Simulation summary

## Sr₃Fe₂(SeO₃)₆ (R3̄c, #167)
r2SCAN+U results
magnetic moment: 0.00 μB/atom

## C₁₀H₂₀MnO₁₂ (P1̄, #2)
r2SCAN+U+rVV10 results
electron effective mass along an axis tilted 11 degrees from [11̄0]: 1.1 m0
electron effective mass along an axis tilted 20 degrees from [110]: 3.0 m0

## Ba₄NpSe₆ (R3̄c, #167)
r2SCAN+rVV10 results
magnetic moment: 0.27 μB/atom

## La₂MgN (R3m, #160)
r2SCAN+rVV10 results
unscreened free-carrier plasma energy ħω_p: 2.62 eV
smallest principal Drude plasma energy ħω_p: 1.65 eV
position of the lowest plasmon resonance: 11.66 eV
LSPR quality factor −ε′/ε″ (λ = 633 nm): 0.57
α_s (opaque sample): 41 %
visible transmittance T_vis at a film thickness of 10 nm: 45 %

## Pd8BiP2 (C2/m)
r2SCAN meta-GGA results
ε″ (interband, 0.5 eV): 72
ε″ (interband, 0.75 eV): 46
ε″ (interband, 1 eV): 39
ε″ (interband, 1.25 eV): 28
ε″ (interband, 1.5 eV): 22
ε″ (interband, 2 eV): 16

## C₁₄H₁₄CuN₂O₆ (P1̄, #2)
r2SCAN+rVV10 results
magnetic moment: 0.03 μB/atom

## Cd2ZrF8 (I-42m)
HSE06 hybrid DFT results
calculated VBM–CBM gap: 6.86 eV

## Ca7TiN6 (Ibam)
r2SCAN shifted to the HSE06 gap results
n (E ∥ a, λ = 589 nm): 2.56
refractive index at 589 nm for light polarized along b: 2.54
refractive index for 589 nm light polarised parallel to the c-axis: 2.48

## Tl₂GaAlS₄ (I4̄, #82)
HSE06 hybrid DFT results
calculated minimum direct energy gap: 3.20 eV
calculated band gap with SOC: 2.44 eV
calculated SOC-corrected minimum direct gap: 2.79 eV

## Sc5Cu3 (P4/mmm)
r2SCAN meta-GGA results
plasma frequency: 3.02 eV
RMS Fermi velocity: 2.94 ×10⁵ m/s
product of resistivity and mean free path: 17.0 ×10⁻¹⁶ Ω m²
minimum plasma energy ħω_p: 2.35 eV
ω_p,max: 3.31 eV
resistivity × MFP along the best axis: 15.0 ×10⁻¹⁶ Ω m²

## YCuGe (P6₃/mmc, #194)
r2SCAN meta-GGA results
electric field gradient (EFG) V_zz at germanium nuclei: 0.51 ×10²¹ V/m²
electric field gradient asymmetry η at the germanium nucleus: 0.00
size of the Ge NMR quadrupolar coupling C_Q: 2.41 MHz
highest-frequency Ge NQR line: 0.402 MHz

## spinel CdGa2O4 (Fd-3m)
r2SCAN shifted to the HSE06 gap results
static index of refraction (electronic only): 1.94
optical permittivity ε_opt: 3.77
index of refraction at 589 nm: 1.99
Abbe number V_d: 26
energy at which direct absorption first reaches 1 per micrometre: 3.51 eV
calculated absorption onset relative to the band gap: 0.10 eV

## Mg₃₀ZnNbO₃₂ (P4/mmm, #123)
r2SCAN meta-GGA results
electron mass m* in the basal (ab) plane: 0.39 m0
c-axis electron effective mass: 0.35 m0

## ScZrCu₃ (C2/m, #12)
r2SCAN meta-GGA results
intensity reflection coefficient at 450 nm: 48 %
intensity reflection coefficient at 550 nm: 50 %
intensity reflection coefficient at 633 nm: 56 %
intensity reflection coefficient at 650 nm: 57 %

## Fr2VCl6 (I4/mmm)
r2SCAN+U+rVV10 results
calculated minimum direct energy gap: 1.03 eV
calculated band gap with SOC: 1.02 eV

## NiCu₄Zn (C2/m, #12)
r2SCAN meta-GGA results
ε″ (interband, 0.5 eV): 57
ε″ (interband, 0.75 eV): 20
ε″ (interband, 1 eV): 17
ε″ (interband, 1.25 eV): 17
ε″ (interband, 1.5 eV): 16
ε″ (interband, 2 eV): 17

## NaFe₂Mo₃O₁₂ (P1̄, #2)
r2SCAN+U results
modulus of rigidity: 21.7 GPa
modulus of elasticity: 56.0 GPa
Poisson's ratio σ: 0.29
theoretical density: 3.92 g/cm³
K: 37.6 GPa
A^U: 3.0

## ScZrZn₆ (P6̄m2, #187)
r2SCAN meta-GGA results
intensity reflection coefficient at 450 nm: 50 %
intensity reflection coefficient at 550 nm: 55 %
intensity reflection coefficient at 633 nm: 54 %
intensity reflection coefficient at 650 nm: 55 %

## Mg₇Bi (Fm3̄m, #225)
r2SCAN meta-GGA results
calculated VBM–CBM gap: 0.00 eV

## (VO)₂F₄·3H₂O (C2/c, #15)
r2SCAN+U+rVV10 results
Néel temperature T_N: 3.1 K
magnetic transition temperature (MFA): 9.8 K
Weiss temperature: -6.0 K
total magnon bandwidth W_mag: 6.1 meV
spin-wave velocity along the fastest direction: 1.7 km/s
smallest spin wave velocity: 0.37 km/s

## YSb₂ (Cmce, #64), 121Sb Mössbauer parameters
r2SCAN+rVV10 results
average Mössbauer isomer shift (IS) referenced to InSb: -0.43 mm/s

## Sr3Cu4Sn4 (I-43m)
r2SCAN meta-GGA results
unscreened free-carrier plasma energy ħω_p: 3.63 eV
position of the lowest plasmon resonance: 12.32 eV
LSPR quality factor −ε′/ε″ (λ = 633 nm): 0.27
α_s (opaque sample): 40 %
visible transmittance T_vis at a film thickness of 10 nm: 31 %
mean ε2 over 800–2500 nm (interband only, no Drude term): 33

## C₂₂H₁₃ClN₂ (P1̄, #2)
r2SCAN+rVV10 results
ΔE(VB1–VB2): 0.21 eV

## Fe2CoP (I-4)
r2SCAN meta-GGA results
electric field gradient (EFG) V_zz at cobalt nuclei: 3.33 ×10²¹ V/m²
electric field gradient asymmetry η at the cobalt nucleus: 0.26
size of the Co NMR quadrupolar coupling C_Q: 33.8 MHz
highest-frequency Co NQR line: 7.20 MHz
electric field gradient (EFG) V_zz at phosphorus nuclei: -1.40 ×10²¹ V/m²
electric field gradient asymmetry η at the phosphorus nucleus: 0.83